Simulation summary

the aqueous cleavage of the Si-Ge bond of SiH2(GeH3)-GeH3 (a cluster model of SiGe) by water (no further explicit waters, etchant at 1 mol/L, direct path with no adduct) was studied in PBE0-D3(BJ)/SMD//B3LYP-D4 (remark: this method missed its lab check), where its reactant-complex free energy at 25 °C, referenced to the free reactants equals 9.7 kJ/mol, its Gibbs free energy of the transition state (Si–O formation, Si–Ge cleavage and H transfer) relative to the separated reactants at 25 °C equals 163.7 kJ/mol and its G(product complex) − G(separated reactants) at 25 °C equals -20.8 kJ/mol.
the aqueous H2O2 + HCl oxidation of the Si–H bond of Si(OH)–H on the edge of a Si₁₀ cage (H-capped cluster model of Si(100)) (3 extra explicit H2O, preassociated etchant at 1 mol/L, multistep oxidation) was studied in LC-ωPBE-D3(BJ)/SMD//B3LYP-D4 (remark: this method missed its lab check), where its reactant-complex free energy at 25 °C, referenced to the free reactants equals 20.9 kJ/mol, its free energy of TS1 (Si–O formation with H transfer) relative to the isolated reactants at 25 °C equals 42.5 kJ/mol, its Gibbs free energy of the first intermediate (adduct) relative to the separated reactants at 25 °C equals 32.8 kJ/mol, its ΔG of the second intermediate vs. separated reactants (adduct, 25 °C) equals 42.4 kJ/mol, its Gibbs energy of the third transition state relative to the separated reactants (H-O forms, Si-H breaks, O-O breaks and 2 H transfers, 25 °C) equals 123.2 kJ/mol and its G(product complex) − G(separated reactants) at 25 °C equals -433.0 kJ/mol.
H2O2-mediated Y–O bond scission in the Y2O3 model cluster YF2(H2O)-OY(OH)2(H2O) in water without cleavage of the etchant's O–O bond (3 additional explicit H₂O, etchant at 1 mol L⁻¹, path starting with binding of the new group at the metal center) was studied in ωB97M-V/C-PCM//B3LYP-D4 (remark: this method missed its lab check; includes the metal's uptake of water; the metal may hold too few waters; forms with a further bridge, which can be much lower, were left out), where its reactant-complex free energy at 25 °C, referenced to the free reactants equals -115.8 kJ/mol, its activation free energy from the separated reactants to the first transition state (Y–O bond formation) at 25 °C equals -119.8 kJ/mol, its free-energy difference at 25 °C (first intermediate, with the bond intact and a non-water entering group attached to the metal, minus separated reactants) equals -140.3 kJ/mol, its ΔG(IM2) relative to isolated reactants (bond unbroken, new metal-bound group other than H₂O, T = 25 °C) equals -149.2 kJ/mol, its ΔG of INT3 vs. separated reactants (bond intact, new ligand other than H2O on the metal, 25 °C) equals -147.1 kJ/mol and its ΔG(isolated reactants → Y–O cleavage TS4) at 25 °C equals -90.8 kJ/mol.
Within ωB97M-V/SMD//B3LYP-D4, the GeH(SiH3)2-H cluster modelling SiGe, with its Ge-H bond oxidized by H2O2 + HF in aqueous solution (extra explicit H2O: 3, etchant: 1 M and preassociated, oxidation: single-step) (remark: this method missed its lab check) is found to have a reactant-complex free energy at 25 °C, referenced to the free reactants of 25.9 kJ/mol and a G(product complex) − G(separated reactants) at 25 °C of -336.5 kJ/mol.
Within LC-ωPBE-D3(BJ)/SMD//B3LYP-D4, the aqueous cleavage of the Si-N bond of Si(OSi(OH)3)(OH)2-NHSiH3 (a cluster model of nitride with silica on it) by HF (3 further explicit waters, etchant at 1 mol/L, associative path) (remark: this method missed its lab check) is found to have a reactant-complex free energy at 25 °C, referenced to the free reactants of 19.9 kJ/mol.
Within ωB97M-V/SMD//B3LYP-D4, the aqueous cleavage of the Si-N bond of Si(CH3)3-NHSiH3 (a cluster model of SiCN) by F⁻ with NH4⁺ (3 further explicit waters, etchant at 1 mol/L, its parts already together, associative path) (remark: this method missed its lab check) is found to have a reactant-complex free energy at 25 °C, referenced to the free reactants of 26.2 kJ/mol, an activation free energy from the separated reactants to the first transition state (Si–F bond formation) at 25 °C of 70.3 kJ/mol, a Gibbs free energy change for forming the intermediate adduct from the separated reactants at 25 °C of 40.6 kJ/mol and a G(product complex) − G(separated reactants) at 25 °C of 1.9 kJ/mol.
Within LC-ωPBE-D3(BJ)/SMD//B3LYP-D4, H3PO4-assisted hydrolysis of the Si-O bond in the Si(CH2Cl)(CH3)2-OSiH3 cluster model of a silylated oxide or low-k film, in aqueous solution (direct mechanism with no adduct intermediate, 3 additional explicit waters, etchant concentration 1 mol/L) (remark: this method missed its lab check) is found to have a reactant-complex free energy at 25 °C, referenced to the free reactants of 19.7 kJ/mol, an activation free energy with respect to the isolated reactants at 25 °C (Si–O scission with new Si–O bond formation and 4 H transfers) of 102.8 kJ/mol and a G(product complex) − G(separated reactants) at 25 °C of 34.3 kJ/mol.
the cleavage of the Al–O bond by aqueous HF2⁻ in the AlCl2(H2O)-OAl(OH)2(H2O) cluster model of Al2O3 (3 additional explicit H₂O, etchant at 1 mol L⁻¹, path starting with binding of the new group at the metal center) was studied in LC-ωPBE-D3(BJ)/SMD//B3LYP-D4 (remark: this method missed its lab check; includes the metal's uptake of water; the metal may hold too few waters; forms with a further bridge, which can be much lower, were left out), where its reactant-complex free energy at 25 °C, referenced to the free reactants equals -28.5 kJ/mol, its free energy of TS1 (Al–F formation with H transfer) relative to the isolated reactants at 25 °C equals -3.3 kJ/mol, its free-energy difference at 25 °C (first intermediate, with the bond intact and a non-water entering group attached to the metal, minus separated reactants) equals -53.9 kJ/mol, its free energy of the second transition state (Al–F bond formation and hydrogen transfer) with respect to the isolated reactants at 25 °C equals -23.5 kJ/mol, its ΔG(IM2) relative to isolated reactants (bond unbroken, new metal-bound group other than H₂O, T = 25 °C) equals -68.3 kJ/mol and its Gibbs free energy change from the isolated reactants to transition state 3 (aluminum–oxygen bond scission) at 25 °C equals -35.5 kJ/mol.
Within ωB97M-V/SMD//B3LYP-D4, oxalic-acid-induced cleavage of the Zn-O bond in the Zn(OH)(H2O)2-OSn(OH)3 cluster model of an In, Ga, Zn or Sn oxide (e.g. IGZO or ITO), in aqueous solution (3 additional explicit H₂O, etchant at 1 mol L⁻¹, path starting with binding of the new group at the metal center) (remark: this method missed its lab check; includes the metal's uptake of water; the metal may hold too few waters; forms with a further bridge, which can be much lower, were left out) is found to have a reactant-complex free energy at 25 °C, referenced to the free reactants of -136.0 kJ/mol, an activation free energy from the separated reactants to the first transition state (Zn–O bond formation) at 25 °C of -135.8 kJ/mol, a relative free energy of TS2 at 25 °C (Zn-O bond formation, separated reactants taken as zero) of -142.6 kJ/mol, a ΔG(IM2) relative to isolated reactants (bond unbroken, new metal-bound group other than H₂O, T = 25 °C) of -151.0 kJ/mol and a Gibbs free energy change from the isolated reactants to transition state 3 (zinc–oxygen bond scission) at 25 °C of -141.1 kJ/mol.
the wet-etch step in which HF and H3O⁺ in water jointly break the Ge-Si bond of the SiGe cluster model GeH3-SiH3 (3 more waters included explicitly, 1 mol dm⁻³ etchant with its components already associated, proceeds directly with no adduct) was studied in ωB97M-V/SMD//B3LYP-D4 (remark: this method missed its lab check), where its reactant-complex free energy at 25 °C, referenced to the free reactants equals 31.6 kJ/mol, its ΔG‡ relative to separated reactants (Ge–F forming, Ge–Si breaking, 3 H transfers, 25 °C) equals 190.7 kJ/mol and its G(product complex) − G(separated reactants) at 25 °C equals 0.8 kJ/mol.
the scission by aqueous OH⁻ of the Hf–N bond in a HfF3-NH2 cluster modeling the oxidized surface of hafnium nitride (3 more waters included explicitly, 1 mol dm⁻³ etchant, proceeds by hydrolysis) was studied in ωB97M-V/SMD//B3LYP-D4 (remark: this method missed its lab check; includes the metal's uptake of water; the metal may hold too few waters), where its reactant-complex free energy at 25 °C, referenced to the free reactants equals -204.3 kJ/mol, its Gibbs free energy of activation for Hf–N bond cleavage at 25 °C relative to the separated reactants equals -154.9 kJ/mol and its G(product complex) − G(separated reactants) at 25 °C equals -195.6 kJ/mol.
Within ωB97M-V/C-PCM//B3LYP-D4, the aqueous cleavage of the Si-O bond of Si(OH)3-OSO2OH (a cluster model of SiO2 in sulfuric acid) by H3PO4 with H3O⁺ (3 further explicit waters, etchant at 1 mol/L, its parts already together, associative path) (remark: this method missed its lab check) is found to have a reactant-complex free energy at 25 °C, referenced to the free reactants of 9.9 kJ/mol, a free energy of TS1 (Si–O formation with H transfer) relative to the isolated reactants at 25 °C of 44.4 kJ/mol, a Gibbs free energy of the first intermediate (adduct) relative to the separated reactants at 25 °C of 38.4 kJ/mol, a Gibbs free energy of the second transition state (H transfer) relative to the separated reactants at 25 °C of 27.2 kJ/mol, a ΔG of the second intermediate vs. separated reactants (adduct, 25 °C) of 18.0 kJ/mol and a Gibbs free energy change from the isolated reactants to transition state 3 (silicon–oxygen bond scission) at 25 °C of 21.8 kJ/mol.
Within PBE0-D3(BJ)/SMD//B3LYP-D4, the aqueous cleavage of the Si-C bond of SiH-CH2 at a corner of the cage Si4(CH2)6, whose other corners bear H (a cluster model of SiC) by water (associative pathway in pure water, 3 extra explicit H2O) (remark: this method missed its lab check) is found to have a reactant-complex free energy at 25 °C, referenced to the free reactants of 20.3 kJ/mol, a Gibbs free energy change for forming the intermediate adduct from the separated reactants at 25 °C of 179.4 kJ/mol, a relative free energy of TS2 at 25 °C (Si-C cleavage and H transfer, separated reactants taken as zero) of 215.8 kJ/mol and a G(product complex) − G(separated reactants) at 25 °C of -40.0 kJ/mol.
the aqueous cleavage of the Si-H bond of SiH2(CH3)-H (a cluster model of hydrogen-rich SiC or SiCO) by water (3 further explicit waters, in pure water, direct path with no adduct) was studied in r²SCAN-D4/SMD//B3LYP-D4 (remark: this method missed its lab check), where its reactant-complex free energy at 25 °C, referenced to the free reactants equals 17.3 kJ/mol, its ΔG(separated reactants → TS) at 25 °C for Si–H rupture accompanied by Si–O formation and 4 H transfers equals 118.4 kJ/mol and its G(product complex) − G(separated reactants) at 25 °C equals -53.2 kJ/mol.
Within ωB97M-V/C-PCM//B3LYP-D4, B-O bond cleavage in the borosilicate glass cluster model B(OH)F-OSi(OH)3 by HF together with H3PO4 in aqueous solution (3 extra explicit H2O, [preassociated etchant] = 1 M, associative mechanism) (remark: this method missed its lab check) is found to have a reactant-complex free energy at 25 °C, referenced to the free reactants of 23.8 kJ/mol, a free energy of TS1 (B–F formation with H transfer) relative to the isolated reactants at 25 °C of 32.3 kJ/mol, a Gibbs free energy of the first intermediate (adduct) relative to the separated reactants at 25 °C of 0.8 kJ/mol, a ΔG(separated reactants → TS2) at 25 °C with 2 H transfers in TS2 of 33.0 kJ/mol, a ΔG of the second intermediate vs. separated reactants (adduct, 25 °C) of -12.7 kJ/mol and a G(product complex) − G(separated reactants) at 25 °C of -8.4 kJ/mol.
Within ωB97M-V/SMD//B3LYP-D4, HF attack on an In(OH)F(H2O)-OIn(OH)2(H2O) cluster representing In2O3 with In–O bond rupture in aqueous medium (3 additional explicit H₂O, etchant at 1 mol L⁻¹, path starting with binding of the new group at the metal center) (remark: this method missed its lab check; includes the metal's uptake of water; the metal may hold too few waters; forms with a further bridge, which can be much lower, were left out) is found to have a reactant-complex free energy at 25 °C, referenced to the free reactants of -82.0 kJ/mol, an activation free energy from the separated reactants to the first transition state (In–F bond formation) at 25 °C of -48.3 kJ/mol and a G(product complex) − G(separated reactants) at 25 °C of -63.9 kJ/mol.
Within ωB97M-V/SMD//B3LYP-D4, Ti-O bond breaking by acid hydrolysis (H3O⁺, aqueous) in the Ti(OH)F2-OTi(OH)3 cluster model of TiO2 (3 more waters included explicitly, 1 mol dm⁻³ etchant, proceeds by hydrolysis) (remark: this method missed its lab check; includes the metal's uptake of water; the metal may hold too few waters; forms with a further bridge, which can be much lower, were left out) is found to have a reactant-complex free energy at 25 °C, referenced to the free reactants of -37.6 kJ/mol, a Gibbs free energy of activation for Ti–O bond cleavage at 25 °C relative to the separated reactants of 9.4 kJ/mol and a G(product complex) − G(separated reactants) at 25 °C of -0.9 kJ/mol.
Within PBE0-D3(BJ)/SMD//B3LYP-D4, Si-Si oxidation in the SiH(SiH3)2-SiH3 silicon cluster model by H2O2(aq) (reactants plus 2 explicit H2O, etchant conc. 1 M, multistep oxidative route) (remark: this method missed its lab check) is found to have a reactant-complex free energy at 25 °C, referenced to the free reactants of 27.0 kJ/mol, an activation free energy from the separated reactants to the first transition state (Si–O bond formation) at 25 °C of 126.3 kJ/mol, a free energy ΔG_int at 25 °C of the reaction intermediate prior to bond scission relative to the free reactants of 110.0 kJ/mol, a Gibbs free energy of TS2 (Si–O formation, Si–Si and O–O cleavage, H transfer) relative to the separated reactants at 25 °C of 117.6 kJ/mol and a G(product complex) − G(separated reactants) at 25 °C of -431.2 kJ/mol.
the cleavage of the Si–O bond by aqueous OH⁻ in the Si(OSiH3)(OH)2-OSiH3 cluster model of SiO2 (cluster-continuum, 1 added explicit waters, etchant at 1 M, addition–elimination via an adduct) was studied in r²SCAN-D4/SMD//B3LYP-D4 (remark: this method missed its lab check; with so few waters the separated reactants lie too high, so the etchant seems too reactive), where its reactant-complex free energy at 25 °C, referenced to the free reactants equals -37.6 kJ/mol, its free energy of TS1 (Si–O formation with H transfer) relative to the isolated reactants at 25 °C equals 15.2 kJ/mol, its Gibbs free energy change for forming the intermediate adduct from the separated reactants at 25 °C equals -29.5 kJ/mol, its relative free energy of TS2 at 25 °C (Si-O cleavage, separated reactants taken as zero) equals -6.9 kJ/mol and its G(product complex) − G(separated reactants) at 25 °C equals -42.4 kJ/mol.
the aqueous cleavage of the Si-O bond of Si(C(CH3)3)(CH3)2-OSiH3 (a cluster model of a silylated oxide or low-k film) by F⁻ (3 further explicit waters, etchant at 1 mol/L, associative path) was studied in r²SCAN-D4/SMD//B3LYP-D4 (remark: this method missed its lab check), where its reactant-complex free energy at 25 °C, referenced to the free reactants equals 31.8 kJ/mol, its activation free energy from the separated reactants to the first transition state (Si–F bond formation) at 25 °C equals 100.1 kJ/mol, its Gibbs free energy change for forming the intermediate adduct from the separated reactants at 25 °C equals 97.0 kJ/mol, its relative free energy of TS2 at 25 °C (Si-O cleavage, separated reactants taken as zero) equals 105.3 kJ/mol and its G(product complex) − G(separated reactants) at 25 °C equals 45.6 kJ/mol.
Within LC-ωPBE-D3(BJ)/SMD//B3LYP-D4, Si-O bond breaking by acid hydrolysis (H3O⁺, aqueous) in the Si(OSiH3)(OH)2-OSiH3 cluster model of SiO2 (cluster-continuum, 1 added explicit waters, etchant at 1 M, addition–elimination via an adduct) (remark: this method missed its lab check; with so few waters the separated reactants lie too high, so the etchant seems too reactive) is found to have a reactant-complex free energy at 25 °C, referenced to the free reactants of 26.8 kJ/mol, a Gibbs free energy change for forming the intermediate adduct from the separated reactants at 25 °C of 76.7 kJ/mol, a free-energy change from the separated reactants to the second transition state (Si–O bond scission accompanied by hydrogen transfer) at 25 °C of 80.3 kJ/mol and a G(product complex) − G(separated reactants) at 25 °C of 53.3 kJ/mol.
HCl attack on an AlCl2(H2O)-SbH2 cluster representing AlSb with Al–Sb bond rupture in aqueous medium (3 more waters included explicitly, 1 mol dm⁻³ etchant with its components already associated, proceeds directly with no adduct) was studied in PBE0-D3(BJ)/SMD//B3LYP-D4 (remark: this method missed its lab check; includes the metal's uptake of water; the metal may hold too few waters), where its reactant-complex free energy at 25 °C, referenced to the free reactants equals 0.4 kJ/mol, its free energy of TS1 (H transfer) relative to isolated reactants at 25 °C equals 24.4 kJ/mol, its free energy ΔG of the uncleaved intermediate (no group other than water added to the metal) measured from the separate reactants at 25 °C equals -51.6 kJ/mol, its ΔG(TS2) relative to separated reactants at 25 °C, Al–Cl forms and Al–Sb breaks equals 6.7 kJ/mol and its G(product complex) − G(separated reactants) at 25 °C equals -76.2 kJ/mol.
Within LC-ωPBE-D3(BJ)/SMD//B3LYP-D4, the cleavage of the Si–N bond by aqueous OH⁻ in the SiF3-N(CH3)SiH3 cluster model of SiCN (3 added explicit waters, c(etchant) = 1 mol/L, along the associative path) (remark: this method missed its lab check) is found to have a reactant-complex free energy at 25 °C, referenced to the free reactants of 37.2 kJ/mol, a free energy of TS1 (Si–O formation with H transfer) relative to the isolated reactants at 25 °C of 42.4 kJ/mol, a Gibbs free energy of the first intermediate (adduct) relative to the separated reactants at 25 °C of -63.9 kJ/mol, a Gibbs free energy of the second transition state (H transfer) relative to the separated reactants at 25 °C of -20.8 kJ/mol, a ΔG of the second intermediate vs. separated reactants (adduct, 25 °C) of -25.6 kJ/mol and a free energy of adduct intermediate IM3 with respect to the isolated reactants at 25 °C of -40.9 kJ/mol.
the reaction in which H2O2 oxidises the Ge–Ge bond of the germanium model fragment GeH2(GeH3)-GeH3 in an aqueous medium (oxidation by a one-step mechanism, 1 mol dm⁻³ etchant, 2 explicit water molecules added) was studied in ωB97M-V/SMD//B3LYP-D4 (remark: this method missed its lab check), where its reactant-complex free energy at 25 °C, referenced to the free reactants equals 26.4 kJ/mol, its free-energy barrier relative to infinitely separated reactants, 2 Ge-O bonds form, Ge-Ge breaks, O-O breaks, 25 °C equals 167.4 kJ/mol and its G(product complex) − G(separated reactants) at 25 °C equals -331.5 kJ/mol.